Relaxed structures from a DFT study of Zn on Si's site near the interface of amorphous SiO2 on amorphous InGaZnO4 (model 2)

They can include metastable forms and reference structures, such as a clean host or a free molecule. Learned potentials proposed many of the starting structures, and made any amorphous part.

A periodic cell (Ga20In20O150Si34Zn21, charge -2), relaxed in r2SCAN:
245
Lattice="11 0 0 0 11 0 0 0 26.7144" pbc="T T T"
O 4.968 2.419 -0.002
O 2.736 3.896 0.018
O 7.247 1.134 0.074
O 1.06 7.12 0.089
In 10.941 8.975 0.143
O 3.631 9.108 0.133
Zn 9.206 1.085 0.181
Zn 10.842 3.443 0.492
O 7.248 3.707 0.487
O 6.646 6.796 0.707
Zn 5.932 0.035 0.924
Zn 2.686 7.6 1.027
O 6.883 9.368 0.988
Ga 2.592 10.572 1.01
O 9.83 10.534 1.089
Zn 2.351 2.864 1.611
O 9.82 7.855 1.569
O 9.608 2.418 1.713
Zn 0.023 6.316 1.682
O 4.288 0.029 1.793
O 3.916 6.356 1.763
O 1.597 9.23 1.851
O 1.718 1.032 1.966
O 0.835 4.344 1.998
O 8.989 5.343 2.009
Zn 10.644 0.805 2.4
In 8.56 9.267 2.382
In 7.991 3.463 2.605
In 5.725 6.72 2.609
O 1.31 6.828 3.131
O 3.248 3.386 3.243
In 2.816 5.414 3.279
O 6.605 2.111 3.401
O 7.424 7.712 3.464
Ga 4.571 10.282 3.466
O 6.789 5.133 3.639
Ga 1.622 8.595 3.607
O 8.926 10.924 3.579
Ga 8.591 6.128 3.716
In 0.16 3.68 3.823
O 3.544 8.79 3.807
O 6.362 10.251 3.815
Zn 1.984 0.838 4.016
Zn 4.788 2.493 3.978
O 0.266 1.684 4.193
Ga 7.349 0.745 4.448
O 9.239 4.121 4.389
O 3.861 0.69 4.454
O 4.455 6.314 4.476
O 0.948 10.062 4.58
O 9.751 6.937 4.842
Zn 10.137 0.214 5.113
Zn 6.875 8.726 5.143
O 1.522 4.707 5.201
Ga 5.803 5.202 5.308
Ga 3.722 7.798 5.507
O 4.638 3.701 5.646
O 1.791 7.84 5.628
O 8.649 1.422 5.658
O 5.033 9.093 6.048
Ga 2.822 3.677 6.146
In 0.237 6.393 6.131
O 6.165 1.039 6.238
O 6.632 6.793 6.181
O 8.244 9.665 6.158
O 2.499 1.855 6.418
In 9.068 3.311 6.409
O 7.106 4.29 6.402
Ga 1.101 9.527 6.431
In 4.265 0.179 6.496
O 0.004 0.028 6.896
O 3.956 6.765 7.09
Zn 6.143 2.776 7.223
Zn 7.852 0.444 7.274
O 9.571 5.306 7.276
Ga 7.769 5.86 7.317
O 2.67 9.982 7.288
Ga 0.946 1.503 7.413
O 10.912 3.019 7.44
Zn 5.574 7.797 7.527
O 10.875 8.401 7.494
Ga 9.059 8.892 7.563
O 2.821 4.166 7.923
O 8.041 2.314 8.139
O 1.063 6.15 8.226
Ga 2.957 5.992 8.381
O 8.221 7.467 8.387
O 4.453 0.637 8.609
Zn 10.993 4.541 8.644
Zn 3.341 2.52 8.841
O 8.381 10.175 8.809
O 5.411 3.108 8.991
O 1.67 1.436 9.12
O 7.173 5.313 9.073
O 5.407 8.72 9.135
Ga 0.649 7.854 9.234
In 3.554 9.745 9.162
O 2.565 7.806 9.6
Ga 8.596 2.738 9.808
Ga 8.716 6.202 9.815
Ga 5.642 4.691 9.905
O 4.13 5.77 9.851
Zn 9.844 10.617 10.02
O 0.479 9.596 10.078
O 9.941 1.545 10.222
O 9.474 4.412 10.192
O 10.336 7.083 10.276
In 7.092 8.995 10.256
In 5.304 1.377 10.402
Ga 0.686 2.018 10.522
O 3.699 2.654 10.842
O 1.044 3.827 10.868
O 7.348 2.181 11.108
Ga 3.675 7.116 11.146
O 3.492 10.6 11.072
O 7.878 7.156 11.189
O 6.108 10.645 11.32
O 8.748 9.768 11.543
Ga 2.756 3.934 11.649
O 5.889 4.761 11.751
In 1.575 10.125 11.753
Zn 10.572 4.708 11.904
O 5.273 7.859 11.924
O 0.9 1.109 12.101
In 9.662 7.963 12.247
O 2.959 5.705 12.26
O 2.694 8.287 12.33
In 7.662 0.432 12.419
Zn 6.893 3.405 12.666
In 4.422 9.668 12.738
In 6.676 6.436 12.764
O 10.76 6.309 12.896
Zn 1.454 7.05 13.181
O 0.286 9.075 13.325
O 2.622 3.411 13.427
O 6.184 1.839 13.498
O 8.063 4.745 13.53
O 10.333 3.47 13.607
O 8.152 7.594 13.845
O 2.419 10.529 13.821
O 8.984 0.745 13.872
In 0.959 2.115 13.869
O 5.593 10.467 14.221
In 3.465 5.079 14.263
O 5.286 6.197 14.442
Si 1.128 9.865 14.499
Si 9.16 4.099 14.561
Si 5.607 0.989 14.761
O 0.153 0.061 15.043
O 2.168 6.491 15.105
O 4.146 1.524 15.237
Si 9.514 10.998 15.167
O 8.278 3.034 15.42
Si 8.161 8.112 15.372
O 8.918 9.524 15.364
O 1.618 2.468 15.727
O 9.832 5.008 15.749
Si 5.295 7.207 15.741
O 4.029 8.217 15.662
O 1.445 8.915 15.765
O 6.605 8.106 15.855
O 6.583 1.161 16.064
Si 3.141 2.389 16.138
Si 2.514 7.756 16.074
O 3.859 3.957 16.161
O 9.176 0.809 16.517
Si 7.97 1.877 16.495
O 8.915 7.259 16.504
O 5.066 6.192 16.987
Si 9.368 5.826 17.069
Si 4.598 4.718 17.446
O 3.128 1.887 17.664
O 2.512 7.496 17.655
O 8.141 5.104 17.846
O 5.853 3.863 17.915
O 7.959 2.46 18
O 10.519 6.081 18.172
O 0.723 0.676 18.411
Si 7.36 3.858 18.518
O 3.525 4.802 18.622
Si 1.983 1.683 18.785
O 1.344 3.092 19.248
Si 2.515 7.86 19.233
O 9.862 9.649 19.251
O 2.935 9.389 19.515
Si 10.815 10.955 19.567
Si 10.809 6.452 19.733
O 1.064 7.46 19.79
O 2.865 1.006 19.968
O 3.565 6.963 20.049
O 7.383 3.91 20.124
Si 3.71 5.368 20.143
O 9.826 1.023 20.3
O 9.63 7.316 20.441
O 0.077 5.046 20.502
O 5.194 5.141 20.632
Si 9.245 8.883 20.599
Si 2.517 10.552 20.581
Si 1.195 3.876 20.666
O 0.916 10.473 20.668
O 7.65 8.921 20.942
O 2.6 4.614 21.028
Si 6.477 4.503 21.346
Si 9.288 0.496 21.753
O 0.892 2.731 21.753
O 9.762 9.895 21.81
O 7.675 0.396 21.861
O 3.16 10.433 22.025
O 7.254 5.645 22.139
Si 7.188 9.863 22.222
O 5.943 3.355 22.323
O 5.596 9.781 22.306
O 9.861 1.477 22.879
Si 4.42 10.644 23.005
O 4.907 1.17 23.129
Si 0.323 2.138 23.152
O 9.311 4.669 23.407
O 8.886 7.244 23.425
Si 8.14 5.795 23.492
Si 5.404 2.615 23.634
O 7.814 9.542 23.684
O 1.171 0.958 23.867
O 0.555 5.939 23.938
O 0.354 3.345 24.191
O 4.134 3.312 24.396
Si 10.608 4.767 24.384
Si 8.884 8.534 24.407
O 4.043 10.139 24.469
O 6.628 2.59 24.711
O 3.355 7.553 24.657
O 7.317 5.598 24.839
O 10.276 9.141 24.854
Zn 1.724 6.809 25.012
Si 4.109 8.758 25.336
Si 1.251 0.911 25.505
O 5.707 8.455 25.463
O 2.742 1.499 25.841
O 8.229 8.026 25.842
Si 3.606 2.882 25.886
O 10.106 4.787 25.975
O 10.997 1.706 26.189
O 1.403 10.458 26.191
Si 6.546 2.54 26.335
Si 6.798 8.184 26.588
In 8.218 5.546 26.695

A periodic cell (Ga20In20O150Si34Zn21), relaxed in r2SCAN:
245
Lattice="11 0 0 0 11 0 0 0 26.7144" pbc="T T T"
O 4.783 2.707 0.023
O 3.96 9.898 0.031
O 6.967 1.143 0.14
Zn 2.752 6.425 0.127
O 0.856 7.076 0.189
Zn 8.942 1.131 0.255
In 10.997 9.097 0.44
Zn 10.666 3.446 0.536
O 7.204 3.694 0.522
O 6.593 6.757 0.684
Zn 5.568 10.901 0.724
O 6.739 9.346 0.965
O 9.663 10.592 1.136
Ga 2.588 10.661 1.182
Zn 2.276 2.749 1.646
O 3.808 6.441 1.725
Zn 10.867 6.361 1.743
O 9.481 2.419 1.766
O 9.782 8.021 1.793
O 0.851 4.221 1.947
O 1.574 9.287 1.87
O 4.208 0.273 2.033
O 9.024 5.416 1.99
O 1.566 1.01 2.147
In 8.321 9.353 2.435
Zn 10.534 0.834 2.499
In 5.635 6.719 2.577
In 7.903 3.48 2.659
O 3.32 3.448 3.068
In 2.746 5.439 3.233
O 1.149 6.782 3.19
O 6.572 2.14 3.519
O 7.333 7.708 3.451
Ga 4.57 10.303 3.548
O 6.764 5.146 3.593
Ga 1.61 8.561 3.564
O 8.923 10.994 3.6
Ga 8.528 6.161 3.71
In 0.125 3.666 3.814
O 3.518 8.804 3.822
O 6.392 10.238 3.836
Zn 4.705 2.45 3.935
Zn 1.915 0.859 4.268
O 0.15 1.683 4.279
O 9.206 4.128 4.37
O 4.419 6.296 4.413
Ga 7.284 0.768 4.537
O 3.851 0.67 4.587
O 0.868 10.023 4.597
O 9.682 6.937 4.864
O 1.504 4.7 5.146
Zn 10.065 0.074 5.18
Zn 6.878 8.679 5.189
Ga 5.753 5.17 5.275
Ga 3.706 7.773 5.488
O 4.582 3.679 5.603
O 1.781 7.809 5.596
O 8.666 1.364 5.724
O 5.045 9.052 6.036
Ga 2.775 3.671 6.129
In 0.211 6.379 6.125
O 6.597 6.757 6.143
O 8.331 9.634 6.085
O 6.21 0.993 6.276
O 2.328 1.867 6.27
In 9.06 3.315 6.398
O 7.075 4.259 6.352
Ga 1.099 9.479 6.436
In 4.325 0.089 6.552
O 10.985 10.997 6.902
O 3.948 6.702 7.035
Zn 6.131 2.77 7.224
O 9.55 5.298 7.24
Ga 7.745 5.836 7.283
O 2.668 9.943 7.274
Zn 7.874 0.439 7.357
Ga 0.886 1.515 7.402
O 10.855 3.019 7.471
Zn 5.542 7.731 7.54
O 10.869 8.368 7.471
Ga 9.05 8.857 7.553
O 2.804 4.133 7.903
O 7.999 2.331 8.131
O 1.052 6.118 8.193
O 8.178 7.442 8.338
Ga 2.945 5.974 8.358
O 4.417 0.642 8.6
Zn 10.985 4.532 8.69
Zn 3.336 2.513 8.844
O 8.365 10.141 8.781
O 5.391 3.09 8.978
O 7.163 5.281 9.031
O 1.666 1.432 9.076
O 5.384 8.751 9.082
Ga 0.644 7.835 9.221
In 3.508 9.735 9.178
O 2.557 7.772 9.549
Ga 8.583 2.723 9.812
O 4.158 5.78 9.793
Ga 8.693 6.186 9.786
Ga 5.643 4.676 9.896
O 0.486 9.591 10.037
Zn 9.818 10.578 10.027
O 9.936 1.515 10.147
O 9.447 4.398 10.183
O 10.304 7.083 10.223
In 7.027 8.957 10.287
In 5.276 1.356 10.427
Ga 0.669 1.998 10.489
O 3.686 2.66 10.815
O 1.013 3.82 10.801
O 7.335 2.155 11.092
Ga 3.693 7.103 11.109
O 3.481 10.618 11.062
O 7.865 7.13 11.162
O 6.085 10.63 11.305
O 8.716 9.743 11.518
Ga 2.711 3.927 11.617
O 5.897 4.746 11.731
In 1.557 10.126 11.734
Zn 10.54 4.671 11.908
O 5.293 7.868 11.869
O 0.888 1.111 12.073
O 2.966 5.692 12.197
In 9.65 7.948 12.23
O 2.699 8.278 12.265
In 7.623 0.398 12.438
Zn 6.909 3.394 12.658
In 4.39 9.65 12.743
O 10.763 6.299 12.836
In 6.686 6.418 12.756
Zn 1.457 7.033 13.119
O 0.288 9.072 13.279
O 2.591 3.409 13.384
O 6.179 1.835 13.473
O 8.064 4.732 13.529
O 10.323 3.462 13.595
O 8.987 0.706 13.846
O 8.169 7.569 13.825
O 2.428 10.501 13.788
In 0.94 2.103 13.861
In 3.483 5.067 14.206
O 5.602 10.47 14.178
O 5.288 6.204 14.394
Si 1.128 9.849 14.469
Si 9.158 4.087 14.569
Si 5.603 0.987 14.74
O 0.166 0.06 15.006
O 2.164 6.481 14.997
Si 9.525 10.967 15.144
O 4.142 1.532 15.195
O 8.977 9.474 15.341
O 8.286 3.007 15.414
Si 8.17 8.089 15.356
O 4.021 8.209 15.592
O 1.627 2.489 15.698
Si 5.303 7.219 15.693
O 1.433 8.889 15.725
O 9.832 4.993 15.756
O 6.6 8.139 15.788
O 6.581 1.14 16.038
Si 2.509 7.724 15.989
Si 3.155 2.425 16.091
O 3.883 3.988 16.104
O 9.175 0.77 16.492
Si 7.973 1.841 16.481
O 8.857 7.213 16.512
O 5.11 6.205 16.942
Si 9.374 5.805 17.087
Si 4.643 4.728 17.396
O 3.167 1.982 17.628
O 2.509 7.384 17.551
O 5.894 3.855 17.841
O 8.201 5.047 17.908
O 7.963 2.401 17.993
O 10.535 6.109 18.173
O 0.772 0.765 18.388
Si 7.372 3.801 18.512
O 3.605 4.813 18.604
Si 2.041 1.762 18.757
Si 2.572 7.86 19.093
O 2.961 9.419 19.23
O 1.415 3.147 19.295
O 9.932 9.73 19.271
Si 10.915 0.017 19.561
Si 10.879 6.482 19.72
O 1.155 7.467 19.739
O 2.961 1.041 19.882
O 3.669 7.04 19.934
O 7.334 3.796 20.122
Si 3.793 5.444 20.095
O 9.986 1.091 20.366
Si 2.645 10.54 20.369
O 0.138 5.092 20.525
O 9.752 7.379 20.474
O 5.261 5.221 20.641
Si 9.389 8.947 20.63
O 1.055 10.473 20.595
Si 1.291 3.957 20.693
O 2.676 4.744 21.014
O 7.813 8.984 21.039
Si 6.475 4.449 21.338
O 3.432 10.302 21.717
Si 9.483 0.552 21.819
O 1.065 2.842 21.842
O 9.947 9.943 21.85
O 7.87 0.459 21.983
O 7.346 5.532 22.128
O 5.853 3.34 22.323
Si 7.402 9.923 22.324
O 5.826 9.774 22.457
Si 4.497 10.562 22.879
O 10.086 1.507 22.954
O 4.876 1.099 23.156
Si 0.507 2.244 23.233
O 9.415 4.672 23.453
Si 8.188 5.735 23.487
O 8.904 7.209 23.472
Si 5.298 2.581 23.619
O 8.075 9.613 23.788
O 1.361 1.12 24.056
O 0.626 6.03 24.052
O 3.843 9.906 24.172
O 3.96 3.237 24.301
O 0.495 3.447 24.291
Si 10.683 4.832 24.46
Si 8.966 8.455 24.491
O 6.466 2.617 24.759
O 7.317 5.559 24.812
Zn 1.043 7.578 24.922
O 10.462 8.829 25.003
O 2.944 7.767 25.379
Si 4.028 8.95 25.442
O 5.556 8.352 25.474
Si 1.141 1.114 25.681
Si 3.492 3.253 25.858
O 8.187 8.047 25.884
O 10.091 4.84 26.017
O 10.723 1.734 26.186
O 2.379 2.07 26.288
O 1.389 10.657 26.332
Si 6.368 2.59 26.385
O 2.847 4.562 26.434
Si 6.713 8.154 26.572
In 8.158 5.504 26.678

A periodic cell (Ga20In20O150Si34Zn21, charge -1, net moment 1 μB), relaxed in r2SCAN:
245
Lattice="11 0 0 0 11 0 0 0 26.7144" pbc="T T T"
O 4.739 2.737 0.02
O 6.897 1.147 0.119
Zn 2.742 6.433 0.136
Zn 8.874 1.142 0.248
O 0.792 7.117 0.187
Zn 10.614 3.385 0.502
O 7.191 3.701 0.528
In 10.901 9.032 0.536
O 6.609 6.755 0.676
Zn 5.485 10.914 0.66
O 6.655 9.36 0.926
Ga 2.533 10.619 1.147
O 9.569 10.571 1.09
Zn 2.285 2.767 1.614
Zn 0.075 6.096 1.624
O 9.41 2.426 1.74
O 3.8 6.431 1.733
O 0.802 4.16 1.913
O 1.506 9.29 1.903
O 4.147 0.238 2
O 9.071 5.474 1.983
O 1.525 1.017 2.069
O 9.716 8.115 2.166
Zn 10.512 0.89 2.449
In 8.166 9.551 2.42
In 5.654 6.651 2.561
In 7.96 3.612 2.791
O 3.248 3.437 3.115
O 1.135 6.714 3.202
In 2.81 5.467 3.307
Ga 8.987 6.836 3.337
O 7.297 7.751 3.421
O 6.6 2.159 3.527
O 6.478 4.971 3.482
Ga 4.564 10.318 3.535
O 8.94 0.104 3.624
Ga 1.565 8.51 3.573
O 3.469 8.855 3.839
O 6.405 10.28 3.786
Zn 4.752 2.544 3.913
In 0.239 3.634 3.859
Zn 1.946 0.755 4.07
O 0.277 1.66 4.339
O 9.327 3.948 4.427
O 3.834 0.709 4.548
O 4.413 6.358 4.456
Ga 7.277 0.809 4.565
O 0.82 9.999 4.595
O 9.636 6.938 5.003
Zn 10.132 0.137 5.154
O 1.558 4.689 5.217
Ga 5.801 5.177 5.226
Zn 6.864 8.648 5.186
Ga 3.706 7.831 5.501
O 4.617 3.708 5.641
O 1.767 7.814 5.586
O 8.695 1.303 5.781
O 5.05 9.11 6.022
In 0.229 6.359 6.138
O 6.583 6.751 6.147
O 8.275 9.631 6.1
Ga 2.837 3.688 6.211
O 6.209 1.018 6.271
O 7.144 4.255 6.303
In 9.127 3.289 6.424
Ga 1.095 9.471 6.434
In 4.263 0.186 6.54
O 2.54 1.87 6.527
O 0.01 0.01 6.894
O 3.915 6.799 7.073
Zn 6.152 2.82 7.203
Ga 7.802 5.833 7.216
O 9.601 5.265 7.29
O 2.664 9.944 7.274
Zn 7.829 0.399 7.372
Ga 0.957 1.48 7.443
O 10.927 2.987 7.507
Zn 5.565 7.747 7.525
O 10.872 8.39 7.493
Ga 9.047 8.845 7.528
O 2.821 4.185 7.978
O 8.021 2.311 8.124
O 1.062 6.145 8.215
O 8.205 7.418 8.31
Ga 2.958 6.024 8.392
O 4.461 0.61 8.614
Zn 0.04 4.522 8.702
Zn 3.327 2.492 8.834
O 8.362 10.116 8.793
O 5.405 3.093 8.966
O 7.189 5.259 8.99
O 1.674 1.365 9.147
O 5.402 8.722 9.098
Ga 0.638 7.835 9.229
In 3.542 9.725 9.162
O 2.556 7.786 9.59
Ga 8.592 2.725 9.803
O 4.203 5.821 9.805
Ga 8.7 6.17 9.754
Ga 5.665 4.686 9.868
Zn 9.812 10.573 10.026
O 0.456 9.567 10.079
O 9.923 1.505 10.185
O 9.454 4.387 10.199
O 10.31 7.056 10.234
In 7.035 8.959 10.296
In 5.305 1.375 10.403
Ga 0.66 1.983 10.514
O 3.699 2.646 10.819
O 1.018 3.805 10.817
O 7.344 2.159 11.091
Ga 3.711 7.112 11.127
O 7.873 7.119 11.144
O 3.484 10.59 11.062
O 6.09 10.643 11.313
O 8.715 9.738 11.535
Ga 2.726 3.911 11.613
O 5.918 4.748 11.714
In 1.569 10.117 11.735
Zn 10.542 4.674 11.903
O 5.31 7.876 11.893
O 0.878 1.095 12.098
O 2.974 5.682 12.192
In 9.663 7.938 12.209
O 2.717 8.27 12.305
In 7.642 0.408 12.428
Zn 6.911 3.396 12.649
In 6.699 6.415 12.744
In 4.405 9.662 12.742
O 10.767 6.291 12.852
Zn 1.459 7.03 13.12
O 0.292 9.068 13.287
O 2.6 3.405 13.389
O 6.199 1.839 13.488
O 8.062 4.724 13.548
O 10.326 3.455 13.605
O 8.181 7.561 13.821
O 2.429 10.508 13.801
O 8.979 0.699 13.868
In 0.948 2.102 13.866
In 3.49 5.069 14.195
O 5.599 10.472 14.196
O 5.297 6.195 14.393
Si 1.131 9.847 14.472
Si 9.162 4.078 14.577
Si 5.612 0.99 14.746
O 0.166 0.05 15.024
O 2.17 6.469 15.007
O 4.149 1.541 15.197
Si 9.527 10.956 15.157
Si 8.175 8.078 15.35
O 8.298 3 15.435
O 8.985 9.461 15.356
O 4.027 8.2 15.599
O 1.629 2.494 15.706
Si 5.309 7.213 15.688
O 1.44 8.883 15.728
O 9.838 4.984 15.767
O 6.604 8.137 15.779
Si 2.513 7.717 15.99
O 6.578 1.141 16.054
Si 3.16 2.432 16.088
O 3.891 3.993 16.104
O 9.171 0.753 16.51
Si 7.975 1.832 16.494
O 8.844 7.198 16.515
O 5.127 6.203 16.945
Si 9.374 5.797 17.093
Si 4.649 4.729 17.395
O 3.168 1.988 17.626
O 2.512 7.382 17.555
O 5.896 3.853 17.851
O 8.209 5.035 17.924
O 7.961 2.391 18.008
O 10.536 6.113 18.175
O 0.766 0.767 18.376
Si 7.372 3.792 18.525
O 3.604 4.817 18.598
Si 2.034 1.767 18.745
Si 2.571 7.858 19.096
O 2.96 9.418 19.232
O 1.406 3.149 19.285
O 9.927 9.726 19.262
Si 10.906 0.018 19.547
Si 10.877 6.481 19.723
O 1.154 7.466 19.742
O 2.951 1.045 19.871
O 3.666 7.037 19.939
O 7.328 3.787 20.135
Si 3.789 5.44 20.093
O 9.974 1.091 20.346
Si 2.637 10.546 20.363
O 0.133 5.088 20.523
O 9.751 7.381 20.474
O 5.256 5.211 20.635
Si 9.384 8.948 20.626
O 1.047 10.475 20.581
Si 1.283 3.95 20.692
O 2.67 4.735 21.007
O 7.807 8.982 21.03
Si 6.461 4.437 21.349
O 3.424 10.325 21.71
Si 9.468 0.557 21.803
O 1.058 2.827 21.83
O 9.939 9.951 21.839
O 7.856 0.458 21.96
O 7.32 5.524 22.143
O 5.822 3.323 22.317
Si 7.392 9.923 22.314
O 5.814 9.781 22.432
O 10.06 1.523 22.931
Si 4.486 10.557 22.881
O 4.863 1.087 23.197
Si 0.49 2.239 23.227
O 9.386 4.666 23.461
Si 8.17 5.738 23.499
O 8.874 7.218 23.476
Si 5.27 2.585 23.632
O 8.058 9.619 23.777
O 1.326 1.096 24.038
O 0.604 6.034 23.994
O 3.825 9.857 24.142
O 3.923 3.245 24.289
O 0.484 3.446 24.273
Si 10.682 4.843 24.437
Si 8.949 8.465 24.499
O 6.432 2.654 24.769
O 7.298 5.579 24.823
Zn 0.995 7.563 24.93
O 10.433 8.835 25.024
O 2.925 7.717 25.356
O 5.534 8.315 25.45
Si 3.999 8.902 25.418
Si 1.105 1.075 25.669
Si 3.439 3.252 25.844
O 8.175 8.079 25.901
O 10.099 4.835 26.006
O 10.682 1.702 26.15
O 2.354 2.039 26.25
O 1.337 10.62 26.321
Si 6.332 2.62 26.402
O 2.774 4.546 26.434
Si 6.685 8.146 26.56
In 8.157 5.473 26.68
O 3.91 9.862 26.709

A periodic cell (Ga20In20O150Si34Zn21, charge +1, net moment 1 μB), relaxed in HSE06:
245
Lattice="11 0 0 0 11 0 0 0 26.7144" pbc="T T T"
In 8.18 5.413 0.016
O 6.894 1.182 0.098
O 0.184 7.647 0.202
Zn 8.85 1.064 0.294
Zn 10.577 3.4 0.626
O 7.118 3.693 0.568
Zn 5.502 10.944 0.558
O 6.958 6.894 0.806
O 6.616 9.377 1.015
O 9.546 10.358 1.009
O 10.266 7.419 1.097
Zn 2.776 7.52 1.06
Ga 2.579 10.692 1.057
Zn 2.223 2.666 1.727
O 4.135 6.364 1.729
O 1.921 9.135 1.732
O 9.412 2.282 1.756
O 4.21 0.162 1.959
O 1.527 0.916 2.047
O 8.99 5.261 2.046
O 0.77 4.113 2.076
Zn 10.944 6.007 2.385
Zn 10.554 0.792 2.52
In 8.143 9.521 2.453
In 5.872 6.75 2.644
In 7.921 3.4 2.683
O 1.654 6.83 2.801
O 3.409 3.391 2.989
In 3.05 5.369 3.274
O 7.621 7.707 3.477
Ga 4.654 10.326 3.511
O 6.606 2.099 3.561
Ga 1.837 8.588 3.552
O 8.98 10.992 3.572
O 6.841 5.139 3.694
Ga 8.595 5.971 3.795
O 3.708 8.784 3.841
O 6.476 10.234 3.852
Zn 4.751 2.435 3.994
In 0.194 3.601 4.036
O 0.243 1.619 4.289
O 10.259 6.532 4.313
Zn 1.98 0.803 4.363
O 9.207 3.998 4.411
O 4.564 6.325 4.464
O 1.036 9.973 4.544
O 3.934 0.644 4.599
Ga 7.361 0.782 4.617
O 1.636 4.71 5.139
Zn 10.093 0.033 5.22
Zn 6.993 8.676 5.255
Ga 5.821 5.171 5.367
O 1.879 7.762 5.511
Ga 3.822 7.78 5.534
O 4.604 3.72 5.557
O 8.717 1.357 5.779
O 8.542 9.53 6.039
O 5.176 9.041 6.072
Ga 2.851 3.672 6.189
In 0.331 6.372 6.151
O 6.721 6.757 6.165
O 6.274 0.974 6.342
O 2.391 1.878 6.289
Ga 1.204 9.466 6.416
In 9.076 3.291 6.465
O 7.094 4.249 6.456
In 4.419 0.055 6.588
O 0.134 10.969 6.891
O 9.615 5.351 7.08
O 4.033 6.713 7.078
O 2.797 9.847 7.256
Zn 7.974 0.477 7.436
Ga 0.941 1.52 7.419
Zn 6.23 2.729 7.359
O 10.937 3.057 7.42
Ga 7.814 5.829 7.352
O 10.973 8.333 7.439
Zn 5.633 7.734 7.588
Ga 9.154 8.858 7.601
O 2.893 4.159 7.939
O 8.1 2.355 8.207
O 1.115 6.111 8.213
Ga 3.016 5.999 8.409
O 8.287 7.428 8.357
O 4.443 0.649 8.63
Zn 0.056 4.523 8.712
O 8.454 10.142 8.779
Zn 3.364 2.534 8.912
O 1.686 1.476 9.1
O 5.447 3.098 9.069
O 7.219 5.315 9.086
O 5.465 8.788 9.106
In 3.574 9.733 9.212
Ga 0.702 7.851 9.258
O 2.605 7.775 9.577
O 4.216 5.809 9.844
Ga 8.646 2.743 9.897
Ga 8.743 6.229 9.853
Ga 5.696 4.697 9.953
O 0.534 9.607 10.063
Zn 9.854 10.591 10.087
O 9.995 1.532 10.199
O 9.524 4.433 10.17
O 10.35 7.127 10.257
In 7.027 8.976 10.392
In 5.297 1.385 10.471
Ga 0.728 2.003 10.551
O 3.707 2.659 10.886
O 1.064 3.823 10.863
O 3.498 10.586 11.092
O 7.392 2.186 11.158
Ga 3.719 7.102 11.179
O 7.894 7.154 11.217
O 6.112 10.68 11.328
O 8.723 9.762 11.551
Ga 2.755 3.93 11.702
O 5.951 4.784 11.775
In 1.581 10.13 11.778
O 5.319 7.905 11.903
Zn 10.606 4.692 11.956
O 0.94 1.122 12.133
O 3.014 5.698 12.264
In 9.662 7.975 12.291
O 2.717 8.278 12.314
In 7.624 0.428 12.487
Zn 6.921 3.418 12.723
In 6.698 6.445 12.818
In 4.379 9.657 12.799
O 10.788 6.336 12.858
Zn 1.465 7.081 13.227
O 0.308 9.085 13.319
O 6.18 1.852 13.508
O 2.591 3.457 13.468
O 10.33 3.464 13.625
O 8.075 4.749 13.594
O 2.434 10.498 13.828
O 8.955 0.666 13.916
In 0.957 2.131 13.916
O 8.162 7.617 13.859
O 5.594 10.496 14.194
In 3.464 5.117 14.299
O 5.27 6.264 14.433
Si 1.129 9.874 14.515
Si 9.172 4.087 14.611
Si 5.605 1.003 14.774
O 0.16 0.083 15.033
O 2.175 6.532 15.118
O 4.153 1.553 15.241
Si 9.524 10.958 15.212
Si 8.154 8.105 15.402
O 9.023 9.452 15.428
O 8.314 3.005 15.461
O 4.014 8.271 15.649
O 1.65 2.495 15.748
Si 5.288 7.276 15.735
O 9.861 4.993 15.78
O 6.584 8.198 15.811
O 1.423 8.93 15.78
O 6.587 1.146 16.062
Si 3.177 2.446 16.143
Si 2.516 7.796 16.096
O 3.905 4.009 16.15
Si 7.969 1.844 16.524
O 8.766 7.159 16.532
O 9.168 0.769 16.551
O 5.079 6.255 16.973
Si 9.395 5.803 17.105
Si 4.646 4.775 17.439
O 3.18 2.009 17.682
O 2.541 7.558 17.675
O 5.923 3.952 17.884
O 7.917 2.399 18.033
O 8.307 5.01 18.001
O 10.593 6.207 18.108
O 0.735 0.825 18.303
Si 7.386 3.816 18.565
O 3.586 4.845 18.625
Si 1.982 1.812 18.742
O 9.842 9.815 19.055
O 1.323 3.208 19.219
Si 2.565 7.917 19.252
Si 10.8 0.094 19.416
O 2.964 9.447 19.551
Si 10.816 6.569 19.676
O 1.121 7.499 19.822
O 2.812 1.101 19.935
O 3.647 7.02 20.036
Si 3.709 5.419 20.141
O 9.855 1.165 20.201
O 7.299 3.811 20.172
O 9.62 7.479 20.299
Si 9.202 9.038 20.365
O 10.991 5.154 20.465
O 0.85 10.53 20.521
Si 2.445 10.646 20.515
Si 1.135 4.01 20.611
O 7.588 9.121 20.576
O 5.11 5.058 20.77
O 2.511 4.777 20.995
Si 6.362 4.297 21.401
Si 9.284 0.614 21.622
O 9.652 9.993 21.644
O 7.663 0.578 21.663
O 0.861 2.896 21.744
O 5.439 10.067 21.685
Si 7.038 10.066 21.796
O 2.962 10.627 22.023
O 5.795 3.039 22.25
O 7.108 5.373 22.311
O 9.898 1.525 22.805
Si 4.353 10.494 22.796
Si 0.294 2.297 23.117
O 8.584 7.362 23.31
O 7.375 9.61 23.326
O 4.904 0.846 23.506
O 9.334 4.904 23.518
Si 8.027 5.851 23.537
Si 5.272 2.416 23.628
O 4.074 9.332 23.874
O 1.201 1.237 23.972
Si 8.502 8.754 24.11
O 3.905 3.119 24.189
O 0.306 3.499 24.188
O 0.568 6.147 24.319
O 9.883 9.524 24.368
Si 10.598 4.914 24.51
O 6.424 2.696 24.757
O 7.285 5.746 24.946
Zn 2.212 6.188 25.111
Si 3.996 8.918 25.415
Si 1.058 1.3 25.587
Si 3.46 3.329 25.732
O 5.384 8.151 25.744
O 8.005 8.466 25.663
O 2.806 7.888 25.801
O 2.989 4.788 26.068
O 10.072 4.792 26.084
O 10.61 1.739 26.16
O 2.234 2.291 26.24
In 10.677 9.582 26.184
O 1.351 10.806 26.182
Si 6.291 2.636 26.374
O 3.909 10.231 26.358
Si 6.723 8.198 26.594
O 4.691 2.764 26.678
